Simulation summary

[DFT (PBE)] layered perovskite Sr2VO4(0 0 1), 19.2 Å thin film: mean distance to the nearest neighbour = 2.120 Å, distance between the film's outermost nuclei = 16.73 Å, shortest distance between two atoms = 1.913 Å
[DFT (PBE)] lanthanum lutetium telluride (LaLu3Te12), nanosheet: mean distance to the nearest neighbour = 3.097 Å, height between the outermost atoms = 9.186 Å, lattice constant a = 6.131 Å, mean distance from La to its 9 nearest neighbours = 3.297 Å, mean distance from Lu to its 9 nearest neighbours = 3.248 Å
[DFT (PBEsol)] HfTa3 [Cmmm], (010) surface, 7.1 Å film: mean distance to the nearest neighbour = 2.817 Å, distance between the film's outermost nuclei = 4.987 Å, shortest distance between two atoms = 2.750 Å
[DFT (PBEsol)] tetragonal indium aluminum phosphide (In2AlP3) [No. 119], (1 0 0) surface, 8.1 Å thin film: mean distance to the nearest neighbour = 2.438 Å, distance between the film's outermost nuclei = 6.614 Å, shortest distance between two atoms = 2.340 Å
[DFT (PBEsol)] Cd2ZnTe3 [P3m1], (11-20) surface, 4.5 Å film: mean distance to the nearest neighbour = 2.647 Å, distance between the film's outermost nuclei = 2.902 Å, shortest distance between two atoms = 2.554 Å
[DFT (PBE)] tetragonal intermetallic CoRhAl2(1 1 0) [No. 123], 10.4 Å thin film: mean distance to the nearest neighbour = 2.477 Å, distance between the film's outermost nuclei = 8.445 Å, shortest distance between two atoms = 2.396 Å
[DFT (PBEsol)] orthorhombic ordered Ge0.5Si0.5O2(1 0 0) [No. 31], 7.0 Å thin film: mean distance to the nearest neighbour = 1.771 Å, distance between the film's outermost nuclei = 6.139 Å, shortest distance between two atoms = 1.662 Å
[DFT (PBEsol)] CePt2Si2 [P4/nmm], (100) surface, 8.4 Å film: mean distance to the nearest neighbour = 2.521 Å, distance between the film's outermost nuclei = 6.558 Å, shortest distance between two atoms = 2.359 Å